a-InGaZnO4 at a low density of 4.75 g/cm³, Ga atom (bonded to 4 O; 3.79 Å from the defect) at interstitial H (charge -1; as a hydroxyl; nearest metals Zn at 2.4 Å, Zn at 2.4 Å, Zn at 2.5 Å, Zn at 2.5 Å and Ga at 2.6 Å) | DFT-r2SCAN (remark: not checked against measurements; a learned potential made the glass; it may ionize in a larger cell; metals trap two of the electrons, and in HSE06 such forms are almost never as stable as charge +1; without the cell's charged background, about 0.2 eV higher per unit of positive charge; with the core hole its sign may differ) | initial-state Ga 1s binding-energy shift (relative to its element's mean in the defect-free film): 0.05 eV | initial-state Ga 1s binding-energy shift (relative to the same atom without the defect): -0.01 eV
amorphous Ga2O3 (a-Ga2O3), Ga atom (bonded to 5 O; 1.98 Å from the defect) at an O vacancy holding one H (charge +1; as H on metal; the missing O was bonded to 3 Ga; nearest metals Ga at 1.8 Å, Ga at 2.0 Å, Ga at 2.3 Å, Ga at 3.1 Å and Ga at 3.2 Å) | DFT-r2SCAN (remark: not checked against measurements; a learned potential made the glass; without the cell's charged background, about 0.2 eV higher per unit of positive charge; with the core hole its sign may differ) | initial-state Ga 1s binding-energy shift (relative to its element's mean in the defect-free film): 0.17 eV | initial-state Ga 1s binding-energy shift (relative to the same atom without the defect): 0.34 eV
amorphous In-Ga-Zn oxide (In:Ga:Zn = 1:2:1), Ga atom (bonded to 4 O; 3.28 Å from the defect) at an O vacancy holding one H (charge -1; as H on metal; the missing O was bonded to 1 In, 2 Ga and 1 Zn; nearest metals Ga at 1.6 Å, In at 1.8 Å, Ga at 2.1 Å, Zn at 2.6 Å and Zn at 3.6 Å) | DFT-r2SCAN (remark: not checked against measurements; a learned potential made the glass; metals trap two of the electrons, and in HSE06 such forms are almost never as stable as charge +1; without the cell's charged background, about 0.2 eV higher per unit of positive charge; with the core hole its sign may differ) | initial-state Ga 1s binding-energy shift (relative to its element's mean in the defect-free film): -0.13 eV | initial-state Ga 1s binding-energy shift (relative to the same atom without the defect): 0.02 eV
amorphous oxide of Ga and Zn in the atomic ratio 1:2, Ga atom (bonded to 4 O; 3.69 Å from the defect) at an O vacancy holding one H (charge +1; as H on metal; the missing O was bonded to 2 Ga and 2 Zn; nearest metals Ga at 1.7 Å, Zn at 2.5 Å, Zn at 2.7 Å, Zn at 3.4 Å and Ga at 3.6 Å) | DFT-r2SCAN (remark: not checked against measurements; a learned potential made the glass; includes a lasting rearrangement of the glass; without the cell's charged background, about 0.2 eV higher per unit of positive charge; with the core hole its sign may differ) | initial-state Ga 1s binding-energy shift (relative to its element's mean in the defect-free film): 0.69 eV | initial-state Ga 1s binding-energy shift (relative to the same atom without the defect): 0.36 eV
amorphous 5:1:3 indium-gallium-zinc oxide, Ga atom (bonded to 4 O; 2.88 Å from the defect) at an O vacancy holding two H (charge +2; as one H on metal and a hydroxyl; the missing O was bonded to 2 In and 1 Zn; nearest metals In at 2.0 Å, In at 2.1 Å, Zn at 2.3 Å, In at 3.2 Å and Zn at 3.3 Å) | DFT-r2SCAN (remark: not checked against measurements; a learned potential made the glass; without the cell's charged background, about 0.2 eV higher per unit of positive charge; with the core hole its sign may differ) | initial-state Ga 1s binding-energy shift (relative to its element's mean in the defect-free film): -0.24 eV | initial-state Ga 1s binding-energy shift (relative to the same atom without the defect): 0.18 eV
amorphous oxide of In and Ga in the atomic ratio 2:1, Ga atom (bonded to 4 O; 3.28 Å from the defect) at an O vacancy holding two H (charge +2; as one H on metal and a hydroxyl; the missing O was bonded to 3 In and 1 Ga; nearest metals In at 2.1 Å, Ga at 2.1 Å, In at 2.4 Å, In at 2.6 Å and In at 3.3 Å) | DFT-r2SCAN (remark: not checked against measurements; a learned potential made the glass; without the cell's charged background, about 0.2 eV higher per unit of positive charge; with the core hole its sign may differ) | initial-state Ga 1s binding-energy shift (relative to its element's mean in the defect-free film): 0.16 eV | initial-state Ga 1s binding-energy shift (relative to the same atom without the defect): 0.05 eV
amorphous oxide of In and Ga in the atomic ratio 1:1, Ga atom (bonded to 4 O; 3.24 Å from the defect) at interstitial H (charge -1; as a hydroxyl; nearest metals In at 2.4 Å, Ga at 2.5 Å, In at 2.5 Å, In at 2.7 Å and Ga at 3.0 Å) | DFT-r2SCAN (remark: not checked against measurements; a learned potential made the glass; metals trap two of the electrons, and in HSE06 such forms are almost never as stable as charge +1; includes a lasting rearrangement of the glass; without the cell's charged background, about 0.2 eV higher per unit of positive charge; with the core hole its sign may differ) | initial-state Ga 1s binding-energy shift (relative to its element's mean in the defect-free film): -0.30 eV | initial-state Ga 1s binding-energy shift (relative to the same atom without the defect): -0.33 eV
amorphous In-Ga oxide (In:Ga = 1:5), Ga atom (bonded to 4 O and 1 H; to 4 O without the defect; 1.99 Å from the defect) at an O vacancy holding two H (charge 0; as two H on metals; the missing O was bonded to 3 Ga; nearest metals Ga at 2.0 Å, Ga at 2.0 Å, Ga at 2.5 Å, Ga at 3.2 Å and Ga at 3.6 Å) | DFT-r2SCAN (remark: not checked against measurements; a learned potential made the glass; with the core hole its sign may differ) | initial-state Ga 1s binding-energy shift (relative to its element's mean in the defect-free film): 0.29 eV | initial-state Ga 1s binding-energy shift (relative to the same atom without the defect): 0.04 eV
amorphous 2:1:3 indium-gallium-zinc oxide, Ga atom (bonded to 4 O; 3.69 Å from the defect) at interstitial H (charge +1; as a hydroxyl; nearest metals Zn at 2.5 Å, Zn at 2.5 Å, In at 2.7 Å, Zn at 2.7 Å and In at 3.0 Å) | DFT-r2SCAN (remark: not checked against measurements; a learned potential made the glass; without the cell's charged background, about 0.2 eV higher per unit of positive charge; with the core hole its sign may differ) | initial-state Ga 1s binding-energy shift (relative to its element's mean in the defect-free film): 0.21 eV | initial-state Ga 1s binding-energy shift (relative to the same atom without the defect): 0.06 eV
amorphous 1:4:1 indium-gallium-zinc oxide, Ga atom (bonded to 4 O; 2.78 Å from the defect) at an O vacancy (charge 0; the missing O was bonded to 1 In and 1 Ga; nearest metals Ga at 1.6 Å, In at 1.7 Å, Ga at 2.8 Å, Zn at 3.0 Å and Ga at 3.7 Å) | DFT-r2SCAN (remark: not checked against measurements; a learned potential made the glass; with the core hole its sign may differ) | initial-state Ga 1s binding-energy shift (relative to its element's mean in the defect-free film): -0.39 eV | initial-state Ga 1s binding-energy shift (relative to the same atom without the defect): 0.00 eV
amorphous Ga-Zn oxide (Ga:Zn = 2:1), Ga atom (bonded to 4 O and 1 H; to 4 O without the defect; 1.86 Å from the defect) at interstitial H (charge -1; as H on metal; nearest metals Ga at 1.6 Å, Ga at 1.9 Å, Ga at 2.6 Å, Zn at 2.7 Å and Zn at 3.2 Å) | DFT-r2SCAN (remark: not checked against measurements; a learned potential made the glass; usually not the lowest form at this charge; without the cell's charged background, about 0.2 eV higher per unit of positive charge; with the core hole its sign may differ) | initial-state Ga 1s binding-energy shift (relative to its element's mean in the defect-free film): 0.46 eV | initial-state Ga 1s binding-energy shift (relative to the same atom without the defect): 0.43 eV
amorphous In-Ga-Zn oxide (In:Ga:Zn = 2:3:1), Ga atom (bonded to 5 O and 1 H; to 4 O without the defect; 1.87 Å from the defect) at interstitial H (charge -1; as H on metal; nearest metals Zn at 1.6 Å, Ga at 1.9 Å, Zn at 2.3 Å, Ga at 2.8 Å and Ga at 3.0 Å) | DFT-r2SCAN (remark: not checked against measurements; a learned potential made the glass; usually not the lowest form at this charge; without the cell's charged background, about 0.2 eV higher per unit of positive charge; with the core hole its sign may differ) | initial-state Ga 1s binding-energy shift (relative to its element's mean in the defect-free film): 0.21 eV | initial-state Ga 1s binding-energy shift (relative to the same atom without the defect): -0.14 eV
amorphous oxide of Ga and Zn in the atomic ratio 5:1, Ga atom (bonded to 4 O; 2.48 Å from the defect) at interstitial H (charge +1; as a hydroxyl; nearest metals Ga at 2.5 Å, Zn at 2.6 Å, Ga at 2.8 Å, Ga at 3.4 Å and Zn at 3.5 Å) | DFT-r2SCAN (remark: not checked against measurements; a learned potential made the glass; includes a lasting rearrangement of the glass; without the cell's charged background, about 0.2 eV higher per unit of positive charge; with the core hole its sign may differ) | initial-state Ga 1s binding-energy shift (relative to its element's mean in the defect-free film): 0.38 eV | initial-state Ga 1s binding-energy shift (relative to the same atom without the defect): 0.30 eV
amorphous oxide of In and Ga in the atomic ratio 3:1, Ga atom (bonded to 5 O; 3.42 Å from the defect) at an O vacancy holding two H (charge 0; as two H on metals; the missing O was bonded to 1 In and 2 Ga; nearest metals Ga at 1.8 Å, In at 2.2 Å, Ga at 2.5 Å, Ga at 2.9 Å and Ga at 3.5 Å) | DFT-r2SCAN (remark: not checked against measurements; a learned potential made the glass; with the core hole its sign may differ) | initial-state Ga 1s binding-energy shift (relative to its element's mean in the defect-free film): -0.21 eV | initial-state Ga 1s binding-energy shift (relative to the same atom without the defect): 0.03 eV
amorphous In-Ga-Zn oxide (In:Ga:Zn = 1:3:6), Ga atom (neighbours O at 1.79, 1.89 and 1.90 Å; H at 1.62 Å; nearest metal Zn at 3.10 Å; 1.62 Å from the defect) at an O vacancy holding two H (charge 0; as two H on metals; the missing O was bonded to 1 Ga and 3 Zn; nearest metals Ga at 1.9 Å, Zn at 2.0 Å, Zn at 2.0 Å, Zn at 2.3 Å and Ga at 3.4 Å) | DFT-r2SCAN (remark: not checked against measurements; a learned potential made the glass; with the core hole its sign may differ) | initial-state Ga 1s binding-energy shift (relative to its element's mean in the defect-free film): 0.28 eV | initial-state Ga 1s binding-energy shift (relative to the same atom without the defect): 0.28 eV
amorphous 2:1:1 indium-gallium-zinc oxide, Ga atom (bonded to 4 O; to 5 O without the defect; 2.50 Å from the defect) at an O vacancy (charge +2; the missing O was bonded to 2 In and 2 Ga; nearest metals In at 2.2 Å, In at 2.5 Å, Ga at 2.5 Å, Ga at 2.6 Å and In at 3.0 Å) | DFT-r2SCAN (remark: not checked against measurements; a learned potential made the glass; includes a lasting rearrangement of the glass; without the cell's charged background, about 0.2 eV higher per unit of positive charge; with the core hole its sign may differ) | initial-state Ga 1s binding-energy shift (relative to its element's mean in the defect-free film): 0.07 eV | initial-state Ga 1s binding-energy shift (relative to the same atom without the defect): 0.16 eV
amorphous 3:1:2 indium-gallium-zinc oxide, Ga atom (bonded to 4 O; 3.74 Å from the defect) at an O vacancy (charge +2; the missing O was bonded to 1 In and 3 Zn; nearest metals Zn at 2.2 Å, In at 2.3 Å, Zn at 2.5 Å, Zn at 2.5 Å and Zn at 3.4 Å) | DFT-r2SCAN (remark: not checked against measurements; a learned potential made the glass; without the cell's charged background, about 0.2 eV higher per unit of positive charge; with the core hole its sign may differ) | initial-state Ga 1s binding-energy shift (relative to its element's mean in the defect-free film): 0.39 eV | initial-state Ga 1s binding-energy shift (relative to the same atom without the defect): 0.44 eV
amorphous oxide of Ga and Zn in the atomic ratio 1:1, Ga atom (bonded to 3 O; to 4 O without the defect; 1.84 Å from the defect) at an O vacancy (charge 0; the missing O was bonded to 2 Ga and 2 Zn; nearest metals Zn at 1.7 Å, Ga at 1.8 Å, Ga at 1.8 Å, Zn at 2.6 Å and Zn at 3.1 Å) | DFT-r2SCAN (remark: not checked against measurements; a learned potential made the glass; with the core hole its sign may differ) | initial-state Ga 1s binding-energy shift (relative to its element's mean in the defect-free film): 0.49 eV | initial-state Ga 1s binding-energy shift (relative to the same atom without the defect): 0.46 eV
amorphous 4:2:3 indium-gallium-zinc oxide, Ga atom (bonded to 4 O; 3.61 Å from the defect) at interstitial H (charge -1; as H on metal; nearest metals Zn at 1.7 Å, In at 2.0 Å, Zn at 2.4 Å, Ga at 3.2 Å and In at 3.2 Å) | DFT-r2SCAN (remark: not checked against measurements; a learned potential made the glass; usually not the lowest form at this charge; without the cell's charged background, about 0.2 eV higher per unit of positive charge; with the core hole its sign may differ) | initial-state Ga 1s binding-energy shift (relative to its element's mean in the defect-free film): -0.08 eV | initial-state Ga 1s binding-energy shift (relative to the same atom without the defect): -0.13 eV
amorphous oxide of In and Ga in the atomic ratio 1:2, Ga atom (bonded to 4 O; 2.94 Å from the defect) at an O vacancy holding one H (charge -1; as H on metal; the missing O was bonded to 4 Ga; nearest metals Ga at 1.7 Å, Ga at 2.0 Å, Ga at 2.2 Å, Ga at 2.2 Å and Ga at 3.3 Å) | DFT-r2SCAN (remark: not checked against measurements; a learned potential made the glass; it may ionize in a larger cell; metals trap two of the electrons, and in HSE06 such forms are almost never as stable as charge +1; without the cell's charged background, about 0.2 eV higher per unit of positive charge; with the core hole its sign may differ) | initial-state Ga 1s binding-energy shift (relative to its element's mean in the defect-free film): 0.36 eV | initial-state Ga 1s binding-energy shift (relative to the same atom without the defect): 0.20 eV
amorphous 3:2:1 indium-gallium-zinc oxide, Ga atom (bonded to 4 O; 2.60 Å from the defect) at an O vacancy (charge +2; the missing O was bonded to 2 In and 1 Ga; nearest metals In at 2.0 Å, In at 2.4 Å, Ga at 2.6 Å, Ga at 3.0 Å and Ga at 3.4 Å) | DFT-r2SCAN (remark: not checked against measurements; a learned potential made the glass; without the cell's charged background, about 0.2 eV higher per unit of positive charge; with the core hole its sign may differ) | initial-state Ga 1s binding-energy shift (relative to its element's mean in the defect-free film): 0.14 eV | initial-state Ga 1s binding-energy shift (relative to the same atom without the defect): 0.24 eV
amorphous 2:1:2 indium-gallium-zinc oxide, Ga atom (bonded to 4 O; 2.97 Å from the defect) at interstitial H (charge +1; as a hydroxyl; nearest metals Zn at 2.4 Å, Zn at 2.5 Å, In at 2.8 Å, Ga at 3.0 Å and In at 3.1 Å) | DFT-r2SCAN (remark: not checked against measurements; a learned potential made the glass; without the cell's charged background, about 0.2 eV higher per unit of positive charge; with the core hole its sign may differ) | initial-state Ga 1s binding-energy shift (relative to its element's mean in the defect-free film): 0.10 eV | initial-state Ga 1s binding-energy shift (relative to the same atom without the defect): 0.20 eV